{"formula": "C₈H₁₁ClN₄S", "sg": "P1̄", "xc": "r²SCAN+rVV10", "effective electron mass at 12° to the [11̄1̄] direction [mₑ]": 5.3, "effective electron mass at 11° to the [101] direction [mₑ]": 9.7}
{"formula": "NiO₁₂Rh₃Sr₄", "sg": "Im3̄m", "xc": "r²SCAN+U", "ε_2^inter(0.5 eV)": 21, "ε_2^inter(0.75 eV)": 24, "ε_2^inter(1 eV)": 3.7, "ε_2^inter(1.25 eV)": 4.4, "ε_2^inter(1.5 eV)": 8.8, "ε_2^inter(2 eV)": 9.0}
{"formula": "Cs₂O₇Pb₂Ti₂", "sg": "P3̄m1", "xc": "r²SCAN", "V_zz at the Cs nucleus [×10²¹ V/m²]": 3.61, "cesium electric field gradient (EFG) asymmetry parameter": 0.00, "magnitude of C_Q(Cs) [MHz]": 0.299, "highest ν_NQR(Cs) [MHz]": 0.064, "V_zz at the Pb nucleus [×10²¹ V/m²]": -34.3, "lead electric field gradient (EFG) asymmetry parameter": 0.00}
{"formula": "BaSrAg2", "sg": "Fm-3m", "xc": "r²SCAN", "ε_2^inter(0.5 eV)": 78, "ε_2^inter(0.75 eV)": 16, "ε_2^inter(1 eV)": 6.7, "ε_2^inter(1.25 eV)": 4.3, "ε_2^inter(1.5 eV)": 4.5, "ε_2^inter(2 eV)": 7.2}
{"formula": "GaLa₂Mg", "sg": "P4/mmm", "xc": "r²SCAN", "perceptual lightness L*": 82, "CIELAB a*": 0.00, "yellowness (b*)": -1, "metric chroma C*_ab": 1}
{"formula": "In₂NbPd₉", "sg": "P4/mmm", "xc": "r²SCAN", "mean imaginary part of the interband dielectric function from 800 to 2500 nm": 42}
{"formula": "F₈Hg₂Mn", "sg": "C2/m", "xc": "r²SCAN+U", "magnetic moment at the Mn site [μ_B]": 2.50}
{"formula": "Sc4CuAg3", "sg": "P4/mmm", "xc": "r²SCAN", "ε_2^inter(3 eV)": 8.0, "ε_2^inter(5 eV)": 6.5}
{"formula": "CaRh2In2", "sg": "P4/mbm", "xc": "r²SCAN", "perceptual lightness L*": 75, "CIELAB a*": 7, "yellowness (b*)": 4, "metric chroma C*_ab": 8}
{"formula": "C18H17N3S2", "sg": "P21", "xc": "r²SCAN + SOC", "r²SCAN energy gap with spin-orbit interaction [eV]": 2.52}
{"formula": "Al₂Pd₂Rh", "sg": "Cmmm", "xc": "r²SCAN", "density of states at the Fermi energy [per eV per atom]": 0.17}
{"formula": "PtRh₆W", "sg": "C2/m", "xc": "r²SCAN", "total DOS at the Fermi energy calculated with SOC [per eV per atom]": 1.17, "atomization energy per atom with SOC [eV per atom]": 5.68}
{"formula": "Cu₂PtSn₄", "sg": "R3̄m", "xc": "r²SCAN", "V/N [Å^3/atom]": 20}
{"formula": "BaSrAu4", "sg": "P6/mmm", "xc": "r²SCAN", "incompressibility [GPa]": 55}
{"formula": "AlCo₃Zr₂", "sg": "P6₃/mmc", "xc": "r²SCAN", "calculated bandgap [eV]": 0.0}
{"formula": "Hf₄N₈Sc₃Ta", "sg": "R3̄m", "xc": "r²SCAN", "V_zz at the Sc nucleus [×10²¹ V/m²]": -0.16, "scandium electric field gradient (EFG) asymmetry parameter": 0.62, "magnitude of C_Q(Sc) [MHz]": 0.851, "highest ν_NQR(Sc) [MHz]": 0.175, "V_zz at the Ta nucleus [×10²¹ V/m²]": 1.27, "tantalum electric field gradient (EFG) asymmetry parameter": 0.00}
{"formula": "MgZrCuAg", "sg": "F-43m", "xc": "r²SCAN", "mean Bader basin volume V_Bader of Mg [Å^3]": 5.9, "mean Bader basin volume V_Bader of Zr [Å^3]": 15.8, "mean Bader basin volume V_Bader of Cu [Å^3]": 22.1, "mean Bader basin volume V_Bader of Ag [Å^3]": 26.4}
{"formula": "NiIn2PuO8", "sg": "C2/m", "xc": "r²SCAN+U", "m_e* along b [mₑ]": 0.62, "effective mass of electrons at an angle of 3° to the normal of the ab plane [mₑ]": 3.7, "electron effective mass at 3° from the a axis [mₑ]": 9.2}
{"formula": "AlGa₂", "sg": "P4/mmm", "xc": "r²SCAN", "position of the reflectivity dip [nm]": 470, "reflectance at the dip [%]": 72}
{"formula": "Chevrel phase CeMo₆S₈", "xc": "r²SCAN", "V_zz at the Mo nucleus [×10²¹ V/m²]": 3.22, "molybdenum electric field gradient (EFG) asymmetry parameter": 0.98, "magnitude of C_Q(Mo) [MHz]": 1.71, "highest ν_NQR(Mo) [MHz]": 0.454}
{"formula": "EuFe2(SeO3)4", "sg": "P2/m", "xc": "r²SCAN+U", "4p orbital population per Se atom (occupied states)": 2.0, "centroid of the occupied Se 4p PDOS (E_F = 0) [eV]": -6.32, "2p orbital population per O atom (occupied states)": 4.8, "centroid of the occupied O 2p PDOS (E_F = 0) [eV]": -4.22}
{"formula": "UVO5", "sg": "Pbcm", "xc": "r²SCAN+U", "2p orbital population per O atom (occupied states)": 4.6, "occupied O 2p band centre relative to the VBM [eV]": -3.20}
{"formula": "Ir2FeAl", "sg": "Fm-3m", "xc": "r²SCAN", "perceptual lightness L*": 78, "CIELAB a*": -2, "yellowness (b*)": -2, "metric chroma C*_ab": 3}
{"formula": "Ag₅CaF₈", "sg": "I4̄", "xc": "r²SCAN", "paramagnetic Curie temperature θ_p [K]": 9.9}
{"formula": "C₁₄H₁₀CuO₄", "sg": "P2₁/c", "xc": "r²SCAN+rVV10", "magnetic moment [μB per atom]": 0.0}
{"formula": "CoNi₂Zn", "sg": "Cmmm", "xc": "r²SCAN", "μ_0M [T]": 0.73, "spin polarization P at the Fermi energy [%]": -58}
{"formula": "Rb5GaAs2", "sg": "R-3m", "xc": "r²SCAN+rVV10", "density of states at the Fermi energy [per eV per atom]": 0.34}
{"formula": "CdCl₆DyTl", "sg": "P3̄1c", "xc": "HSE06", "remark": "4f levels left out", "calculated bandgap [eV]": 4.7}
{"formula": "Na₂Cu(C₅O₅)₂·6H₂O", "sg": "P1̄", "xc": "r²SCAN+rVV10", "average partial charge on sodium by Bader partitioning [e]": 0.90, "average partial charge on copper by Bader partitioning [e]": 1.28, "average partial charge on hydrogen by Bader partitioning [e]": 0.63, "average partial charge on carbon by Bader partitioning [e]": 0.90, "average partial charge on oxygen by Bader partitioning [e]": -1.23}
{"formula": "Zn2InCr3S8", "sg": "R-3m", "xc": "r²SCAN", "incompressibility [GPa]": 89}
{"formula": "AsMnNi₅", "sg": "P4/mmm", "xc": "r²SCAN", "Ni–As nearest-neighbor distance [Å]": 2.33, "Mn–Ni nearest-neighbor distance [Å]": 2.53, "minimum Ni–Ni interatomic distance [Å]": 2.53}
{"formula": "Ag₃RhSc₄", "sg": "P4/mmm", "xc": "r²SCAN", "Sc–Rh nearest-neighbor distance [Å]": 2.82, "Sc–Ag nearest-neighbor distance [Å]": 2.94}